Simulation summary

At the r2SCAN on r2SCAN+rVV10 geometries level, a free-standing (001) film of 6 cation layers cut from polar orthorhombic (Pca21) HfO2 (polar axis c, with 2 × (O replaced by 2 F) on each face per 26 Å² cell, faces named by its polarization as cut) (remark: not checked against measurements; the film left that phase as it relaxed, and what it became depends on the search) shows a surface excess energy per unit area, averaged over the top and bottom surfaces and referenced to the crystal and free HF and H2O at 0 K of -1.622 J/m², a formation energy relative to bulk monoclinic P21/c and gas-phase HF and H2O at 0 K of -380.4 meV per cation and an E_vac(P+ face) − E_vac(P− face) of 0.00 eV.

According to r2SCAN on r2SCAN+rVV10 geometries, a free-standing (001) film of 4 cation layers cut from tetragonal (P42/nmc) Hf0.5Zr0.5O2 (indexed on a 3.6 × 3.6 × 5.2 Å cell, Hf and Zr in alternate planes, with 2 × (O replaced by 2 F) on each face per 26 Å² cell) (remark: not checked against measurements; the film left that phase as it relaxed, and what it became depends on the search) has a surface excess energy per unit area, averaged over the top and bottom surfaces and referenced to the crystal and free HF and H2O at 0 K of -1.437 J/m², a formation energy relative to bulk monoclinic P21/c and gas-phase HF and H2O at 0 K of -461.2 meV per cation, an E_sub per substitution of 2 F for one O on the pristine slab, using HF and producing H2O (negative when energetically favoured) of -2.279 eV and a vacuum-level difference ΔE_vac between the two sides (absolute value) of 0.00 eV.

According to r2SCAN+rVV10, a freestanding (111)-oriented ZrO2 thin film 3 cation layers thick, cut from the ferroelectric orthorhombic Pca2_1 phase (uncapped film with its in-plane lattice relaxed, polar direction c, areas of the unrelaxed cut, sides named by that cut's polarization) (remark: not checked against measurements; the film left that phase as it relaxed, and what it became depends on the search) has a surface excess energy per unit area relative to the parent crystal, averaged over both sides of 1.237 J/m², an energy above the bulk monoclinic (P21/c) polymorph of 623.8 meV per cation and an E_vac(P+ face) − E_vac(P− face) of 0.00 eV.

According to HSE06 on r2SCAN+rVV10 geometries, a β-Ga2O3 film (C2/m phase, (-201) orientation, free-standing, 4 cation layers) (bare slab, Miller indices for a 12.2 × 3.0 × 5.8 Å cell) (remark: not checked against measurements; the film left that phase as it relaxed, and what it became depends on the search) has a surface excess energy per unit area relative to the parent crystal, averaged over both sides of 0.957 J/m², an energy relative to the bulk β (C2/m) phase of 334.9 meV per cation and a vacuum-level difference ΔE_vac between the two sides (absolute value) of 0.00 eV.

According to LDA on r2SCAN+rVV10 geometries, a freestanding (0001)-oriented film of wurtzite AlN (P63mc, 6 cation layers thick) (2×2 lateral cell of 33 Å², positive face decorated with NH2⁻ and negative face with H⁺, 4 per face per cell) (remark: not checked against measurements; unsure, as the film's gap is nearly or fully closed in r2SCAN+rVV10; includes the effect of the field from its faces' net charge) has a slab energy in excess of the bulk crystal and free NH3 at 0 K, divided by the total area of both surfaces of 0.624 J/m², a 0 K formation energy E_form relative to wurtzite bulk (P63mc) and NH3(g) of 108.2 meV per cation and an energy of reaction of the pristine film with NH3, per charge pair formed on its faces (negative if exothermic) of -3.210 eV.

At the one-shot HSE06 on r2SCAN+rVV10 orbitals and geometries level, an unsupported (100) slab of rutile GeO2 (space group P42/mnm) containing 2 cation layers (zero adsorbate coverage) (remark: not checked against measurements; the film left that phase as it relaxed, and what it became depends on the search) shows a surface excess energy per unit area relative to the parent crystal, averaged over both sides of 0.504 J/m² and a total energy referenced to the bulk rutile structure (space group P42/mnm) of 398.0 meV per cation.

According to r2SCAN on r2SCAN+rVV10 geometries, a freestanding Al2O3 thin film with (010) surfaces and 3 cation layers derived from the bulk θ structure (C2/m) (bare slab, Miller indices for a 11.8 × 2.9 × 5.6 Å cell) (remark: not checked against measurements; the film left that phase as it relaxed, and what it became depends on the search) has a surface excess energy per unit area relative to the parent crystal, averaged over both sides of 1.353 J/m², an energy relative to the bulk α (corundum, R-3c) phase of 956.2 meV per cation and a vacuum-level difference ΔE_vac between the two sides (absolute value) of 0.00 eV.